Computed values

## SrAu2GeS4 (space group I222)
GGA-PBEsol results
hole mass (harmonic mean over directions): 0.459 m_e
median energy of the optical transitions: 4.816 eV